Simulation summary

Task: estimate the r2SCAN meta-GGA result for V_OH defect (one H inside an O vacancy) in amorphous InGaZnO₄ (charge 0, with H bonded to Zn at 1.71 Å, Zn at 1.76 Å, and 2.82 Å from the nearest O) (remark: a learned potential made the glass).
Answer: net charge on H by Bader partitioning -0.44 e